{"compound": "a-SnO2 containing one V_O", "system": "averaged over sites, EF = CBM, ½O2 reference", "method": "HSE06 (relaxed in HSE06)", "remark": "a learned potential made the glass; not checked against measurements; some of its traps are shallow in r2SCAN, and may ionise in a larger cell; at some sites another trap is over 1 eV lower", "E^f (q = 0) [eV]": 3.07}
{"compound": "gas-phase reaction Ni(tmeda)Cl2 + OH → Ni(CH3N(CH2)CH2CH2N(CH3)CH3)Cl2 + H2O", "system": "tmeda: tetramethylethylenediamine", "method": "PBE0-D3(BJ)//ωB97X-D3(BJ)", "remark": "the same calculation in ωB97M-V missed its lab check on transition metals' reaction enthalpies; spin-contaminated", "298 K reaction enthalpy [kJ/mol]": -146.6}
{"compound": "β-Si3N4(0001) with 6.0 NH2/nm² and 6.0 NH/nm²", "system": "band of the wag of H bonded to two B (mixed with the twist of BH2 bonded to B and N; wag of BH2 bonded to B and N; one mode per cell) at the reacting site after the step N-H* + B2H6 → N-B2H5* + H2, 1.5 nm² per periodic cell", "method": "r2SCAN+rVV10", "remark": "such values missed their lab check in r2SCAN+rVV10; the product may have lower forms", "band position (harmonic approximation) [cm-1]": 1070}
{"compound": "pristine (110) facet of W", "system": "ordered monolayer of the carboxylic acid C8H8O2 (R-COOH → RCOO* + ½ H2, R = benzyl)", "method": "rev-vdW-DF2", "remark": "not checked against measurements; a small difference, which magnifies errors", "reaction energy ΔEr per molecule inserted into the monolayer (from 3.54 to 4.04 molecules/nm², negative if downhill) [eV]": -2.1}
{"compound": "amorphous multicomponent oxide with In, Ga and Zn cations in a mole ratio of 3:1:1", "system": "In atom (neighbours O at 2.10, 2.10, 2.12, 2.22 and 2.26 Å; nearest metal Zn at 3.04 Å; 5.07 Å from the defect) at an O vacancy with one H 2.9 Å away (charge 0; as H on metal; the missing O was bonded to 2 In, 1 Ga and 1 Zn; the metals nearest to the vacant site are Ga at 1.6 Å, In at 2.2 Å, In at 2.3 Å, Zn at 2.4 Å and Ga at 3.2 Å)", "method": "r2SCAN", "remark": "a learned potential made the glass; the structure isn't a minimum in HSE06; it may ionize in a larger cell; this form is never the stable one in HSE06", "atomic s spin population ρs in the PAW sphere [electrons]": 0.002, "p-projected spin density integrated over the atomic PAW sphere [electrons]": 0.000, "spin-up minus spin-down d occupation in the atom's PAW sphere [electrons]": 0.000}
{"compound": "gaseous Rh(acac)(C2H4)", "system": "name: (acetylacetonato)(ethylene)rhodium", "method": "binary-encounter-Bethe (BEB) theory on Hartree-Fock orbitals with an ωB97M-V threshold", "remark": "not checked against measurements", "ionization rate constant Kiz for Maxwellian electrons at Te = 2 eV [m³/s]": 9.8e-16}
{"compound": "shorted FeCAP made of (001)-oriented Pca21 Hf0.5Zr0.5O2 and (111)-oriented, tantalum-terminated TaN electrodes", "system": "8 cation planes thick, ordered alloy, rock-salt TaN strained to fit the film, abrupt single-domain model, polarization counted from cubic fluorite, with 1 O removed for each outermost cation at its top interface, polarized toward the top interface", "method": "TASK on r2SCAN+rVV10 geometries", "remark": "the same calculation in HSE06 missed its lab check; an electrode reconstructed", "n-type Schottky barrier with polarisation pointing away from the interface [eV]": 1.21, "n-type SBH (polarization into the interface) [eV]": 0.60, "hole Schottky barrier height with polarization pointing away from the interface [eV]": 4.11, "Φp (P pointing toward the interface) [eV]": 4.72}
{"compound": "wurtzite GaN", "space_group": "P63mc, no. 186", "system": "potassium dopant on a gallium site, charge -1, spin 1/2, about Cs symmetry, nucleus: Ga with 4 N at 1.94 to 1.98 Å, 4.95 Å from the atom with the most spin", "method": "r2SCAN on HSE06 geometries", "remark": "the isotropic part lacks core polarization; in a test radical the isotropic part was over 25% off the all-electron value", "isotropic hf interaction constant a of ⁶⁹Ga [MHz]": -6.03, "axial hyperfine coupling constant b of ⁶⁹Ga (with A∥ = a + 2b) [MHz]": 0.13}
{"compound": "m-HfO2", "system": "calcium-carbon pair (Ca_Hf–C_O), ground-state structure at each charge state q", "method": "DD-r2SCAN", "remark": "the supercell may bias an open shell's anisotropy; not checked against measurements", "rate of change of formation energy with (001) in-plane biaxial tensile strain at charge 0 [meV/%]": -191, "strain derivative of the defect formation energy under uniaxial tension along [100], charge state 0 [meV/%]": -143}
{"compound": "ZrO2 on SiO2 (both amorphous)", "system": "O atom (bonded to 3 Zr at 1.96 to 2.18 Å; 3.3 Å from the defect's centre; 1.5 Å into the amorphous ZrO2 from the interface) at an O vacancy (charge +1; spin moment 1 μB; 2.8 Å into the amorphous ZrO2 from the interface) in a stack", "method": "HSE06 ΔSCF", "remark": "atoms' shifts narrowly missed their lab check; one small model of the interface; the mean of any spin-split line; includes a wider rearrangement of the stack; atoms move off their sites", "ΔEB(O 1s) relative to the same atom in the defect-free system [eV]": 0.71}
{"compound": "CaAu2", "space_group": "Imma", "method": "HSE06", "remark": "not checked against measurements", "specific Sharvin conductance, (001) plane [×10¹⁵ S/m²]": 0.498, "specific Sharvin conductance, (100) plane [×10¹⁵ S/m²]": 0.546, "specific Sharvin conductance, (010) plane [×10¹⁵ S/m²]": 0.393, "specific Sharvin conductance, (110) plane [×10¹⁵ S/m²]": 0.537, "specific Sharvin conductance, (101) plane [×10¹⁵ S/m²]": 0.541, "specific Sharvin conductance, (011) plane [×10¹⁵ S/m²]": 0.447}
{"compound": "excess fluorine atom in a-Ti47N33O20", "system": "highest transition state along the easiest infinite diffusion path in a single cell, Ti neighbor distances 1.93/1.98/2.41 Å, no ZPVE", "method": "r2SCAN", "remark": "not checked against measurements; for H in metallic glasses such barriers are mostly above the measured ones; a learned potential made the glass", "Ea for permeation from F2(g) per atom [eV]": -2.41}
{"compound": "clean TiN(100) surface", "system": "C atom (in C2H6N; bonded to 3 H and N; one of 2 alike) of the adsorbed product of the step Zr(NMe2)4 → Zr(NMe2)3* + NMe2*, at a coverage of 0.86/nm²", "method": "r2SCAN ΔSCF on r2SCAN+rVV10 geometries", "remark": "its lab check passed, but had no case like this; the program warned about the relaxation's electronic state; the product may have lower forms; the hole is probably overscreened in this small cell", "EB(C 1s) (EF = 0, calibrated to one experimental line) [eV]": 286.17}
{"compound": "diffusion of the N vacancy along the Σ7 (21-30) twin boundary in WC-type TaN", "method": "PBEsol", "remark": "not checked against measurements", "migration energy along [0001] [eV]": 3.33, "migration energy along [4-510] [eV]": 4.18, "lowest-direction migration energy relative to bulk [eV]": -0.57, "migration barrier in the easiest direction minus the bulk's, plus the segregation energy [eV]": -3.38}
{"compound": "(101) face of α-cristobalite SiO2 carrying 4.9 NH2 per nm²", "system": "etch step (*O)3Si(OH) + H2O(g) → (*O)2Si(OH)2 + *OH (H2O breaking the Si-O back bond), A_cell = 1.63 nm²", "method": "r2SCAN+rVV10", "remark": "the surface is metastable, as it has a lower form", "Si-O distance at the transition state (a bond that the reaction forms) [Å]": 1.77, "O-H distance at the transition state (a bond that the reaction forms) [Å]": 1.26, "oxygen–hydrogen separation in the transition state for the bond that breaks [Å]": 1.16, "silicon–oxygen separation in the transition state for the bond that breaks [Å]": 2.04, "lower bound on the magnitude of the TS imaginary frequency [cm-1]": 807}
{"compound": "amorphous Ga-Zn oxide (Ga:Zn = 5:1)", "system": "O atom (neighbours Ga at 1.80 Å (which has 3 O), Ga at 1.82 Å (4 O); 3.53 Å from the defect) at an O vacancy holding one H (charge 0; as H on metal; the missing O was bonded to 3 Ga; nearest metals Ga at 1.8 Å, Ga at 1.9 Å, Ga at 2.5 Å, Ga at 3.0 Å and Zn at 3.0 Å)", "method": "r2SCAN", "remark": "not checked against measurements; a learned potential made the glass; this form is never the stable one in HSE06", "A_iso(¹⁷O) [MHz]": -40.9, "¹⁷O HFC tensor principal value of least magnitude [MHz]": -11.7, "intermediate-magnitude ¹⁷O A-tensor principal component [MHz]": -12.5, "largest-magnitude ¹⁷O A-tensor principal component [MHz]": -98.4}